SCAN+rVV10 run on BiInS3 (space group R3m) finished: cell volume per atom = 24 A^3/atom
PBEsol run on Pb2SSe, isolated sheet, -0.8% biaxial strain in its plane (remark: doubtful) finished: electron effective mass m* = 0.12 m0
PBEsol run on Co4PdFe (space group Cm) finished: net magnetization = 1.6 μB per atom
SevenNet-0 (machine-learned potential) run on PbCoF4 (space group C2/m) finished: cell volume per atom = 16 A^3/atom
AM05 run on LuCuP2 (space group P4/nmm) (remark: doubtful: it includes the strain energy of another functional's geometry) finished: enthalpy of formation = -0.9 eV per atom
HSE06 run on InAl3SbAs3 (space group P3m1) finished: electron effective mass m* = 0.12 m0
PBEsol run on HfMoZr4N6 (space group Pm) finished: N(E) within ~0.4 eV of EF = 0.335 states/eV per atom
LDA run on Sc2BC2 (space group I4/mmm), +1.5% biaxial strain in the (001) plane finished: lowest ω_opt(Γ) (< 0 if imaginary) = 210.8 cm⁻¹
LAK run on Nb5B6 (space group Cmmm), -2.4% biaxial strain in the (100) plane finished: N(E) within ~0.4 eV of EF = 0.241 states/eV per atom
HSE06 run on Pt3Ag2Cu2 (space group C2/m) finished: N(E) within ~0.2 eV of EF = 0.424 states/eV per atom
PBEsol run on Cd4HgO5 (space group C2/m), +3.6% biaxial strain in the (001) plane, other dimensions held finished: theoretical band gap = 0.0 eV
MACE-MPA-0 (machine-learned potential) run on Co7CuNi2 (space group P3m1) (remark: without LO-TO splitting) finished: highest optical phonon frequency at Γ = 268 cm⁻¹
r²SCAN run on pyrite-type GeN2 (space group Pa-3) finished: cell volume per atom = 9 A^3/atom
PBEsol run on Ba4SSe3 (space group Cmmm) finished: theoretical Eg (direct) = 1.859 eV
MACE-MPA-0 (machine-learned potential) run on BaAgBiS3 (space group P21/m) (remark: without LO-TO splitting) finished: highest optical phonon frequency at Γ = 261 cm⁻¹
rVV10 run on C16H11BrO (space group P21/c) finished: directional harmonic mean hole mass ⟨1/mh*⟩⁻¹ = 4.337 m0